formula; space group; functional; net magnetization [μB per atom]
KBaCl3; P3m1; HSE06 hybrid DFT; 0.00